First-principles data

Formula; Case; Method; Remark; Initial-state Zn 1s core-level binding energy shift relative to the Zn average in the defect-free film [eV]; Initial-state ΔBE(Zn 1s) vs. the same atom without the defect [eV]
amorphous indium zinc oxide with an atomic In:Zn ratio of 1:2; "Zn atom (bonded to 4 O; 3.95 Å from the defect) at an O vacancy (charge +2; the missing O was bonded to 4 Zn; nearest metals Zn at 2.0 Å, Zn at 2.1 Å, Zn at 2.3 Å, Zn at 2.5 Å and Zn at 3.5 Å)"; r2SCAN; "not checked against measurements; a learned potential made the glass; includes a lasting rearrangement of the glass; without the cell's charged background, about 0.2 eV higher per unit of positive charge; with the core hole its sign may differ"; 0.10; -0.19
a-InGaZnO (In:Ga:Zn = 1:3:6); "Zn atom (bonded to 4 O; to 5 O without the defect; 2.14 Å from the defect) at an O vacancy (charge +2; the missing O was bonded to 1 Ga and 3 Zn; nearest metals Ga at 2.0 Å, Zn at 2.1 Å, Zn at 2.7 Å, Zn at 2.8 Å and Ga at 3.4 Å)"; r2SCAN; "not checked against measurements; a learned potential made the glass; without the cell's charged background, about 0.2 eV higher per unit of positive charge; with the core hole its sign may differ"; -0.11; 0.28
amorphous In-Zn oxide (In:Zn = 1:1); "Zn atom (bonded to 4 O; 3.49 Å from the defect) at an O vacancy (charge +2; the missing O was bonded to 2 In and 2 Zn; nearest metals Zn at 2.4 Å, In at 2.5 Å, Zn at 2.7 Å, In at 2.8 Å and Zn at 2.9 Å)"; r2SCAN; "not checked against measurements; a learned potential made the glass; without the cell's charged background, about 0.2 eV higher per unit of positive charge; with the core hole its sign may differ"; -0.17; 0.32
amorphous gallium zinc oxide with an atomic Ga:Zn ratio of 1:1; "Zn atom (bonded to 4 O; 3.66 Å from the defect) at an O vacancy (charge +2; the missing O was bonded to 2 Ga and 1 Zn; nearest metals Zn at 1.6 Å, Ga at 2.2 Å, Ga at 2.6 Å, Zn at 3.2 Å and Ga at 3.3 Å)"; r2SCAN; "not checked against measurements; a learned potential made the glass; includes a lasting rearrangement of the glass; without the cell's charged background, about 0.2 eV higher per unit of positive charge; with the core hole its sign may differ"; 0.27; -0.05
amorphous gallium zinc oxide with an atomic Ga:Zn ratio of 1:5; "Zn atom (with a share of the trapped electrons; neighbours O at 1.94, 2.01 and 2.22 Å; nearest metal Zn at 2.32 Å; 2.02 Å from the defect) at an O vacancy holding one H (charge -1; as H on metal; the missing O was bonded to 5 Zn; nearest metals Zn at 2.0 Å, Zn at 2.0 Å, Zn at 2.2 Å, Zn at 2.4 Å and Zn at 2.5 Å)"; r2SCAN; "not checked against measurements; a learned potential made the glass; it may ionize in a larger cell; metals trap two of the electrons, and in HSE06 such forms are almost never as stable as charge +1; without the cell's charged background, about 0.2 eV higher per unit of positive charge; with the core hole its sign may differ"; 0.44; 0.03
amorphous In-Zn oxide (In:Zn = 1:5); "Zn atom (with a share of the trapped electrons; neighbours O at 1.98, 2.05 and 2.12 Å; nearest metal Zn at 2.37 Å; 2.39 Å from the defect) at interstitial H (charge -1; as a hydroxyl; nearest metals Zn at 2.4 Å, Zn at 2.5 Å, Zn at 2.7 Å, Zn at 2.8 Å and Zn at 2.8 Å)"; r2SCAN; "not checked against measurements; a learned potential made the glass; it may ionize in a larger cell; metals trap two of the electrons, and in HSE06 such forms are almost never as stable as charge +1; without the cell's charged background, about 0.2 eV higher per unit of positive charge; with the core hole its sign may differ"; 0.70; 0.19
amorphous gallium zinc oxide with an atomic Ga:Zn ratio of 1:2; "Zn atom (bonded to 5 O; 3.35 Å from the defect) at interstitial H (charge -1; as H on metal; nearest metals Zn at 1.6 Å, Zn at 2.0 Å, Zn at 2.4 Å, Ga at 2.5 Å and Ga at 2.9 Å)"; r2SCAN; "not checked against measurements; a learned potential made the glass; usually not the lowest form at this charge; includes a lasting rearrangement of the glass; without the cell's charged background, about 0.2 eV higher per unit of positive charge; with the core hole its sign may differ"; -0.12; -0.05
a-InGaZnO (In:Ga:Zn = 1:4:1); "Zn atom (neighbours O at 1.95, 1.97, 2.06 and 2.08 Å; nearest metal Ga at 3.05 Å; 3.1 Å from the defect) at an O vacancy (charge +2; the missing O was bonded to 1 In, 1 Ga and 1 Zn; nearest metals Ga at 2.0 Å, Zn at 2.3 Å, In at 2.8 Å, Ga at 3.1 Å and Zn at 3.1 Å)"; r2SCAN; "not checked against measurements; a learned potential made the glass; includes a lasting rearrangement of the glass; without the cell's charged background, about 0.2 eV higher per unit of positive charge; with the core hole its sign may differ"; 0.52; 0.47